{"compound": "BHCl2 on Cu(111)", "method": "rev-vdW-DF2", "shortest Cl-Cu distance (adsorbate Cl, surface Cu) [angstrom]": 2.49, "shortest B-Cu distance (adsorbate B, surface Cu) [angstrom]": 2.17, "shortest H-Cu distance (adsorbate H, surface Cu) [angstrom]": 1.82, "r(Cl–B) within the adsorbate [angstrom]": 1.85, "r(B–H) within the adsorbate [angstrom]": 1.25}